Calculated properties

hybrid DFT (HSE06) run on an O vacancy with added H near the interface of amorphous Al2O3 on amorphous SiO2, 2.1 Å into the amorphous Al2O3 from interface 1 (remark: one site in one model; the passivant doesn't stay bonded at the defect; an unsure charge correction; its depth differs with its charge; this method missed its lab check) finished: transition level above valence band of amorphous Al2O3 (+3/+1) = 2.29 eV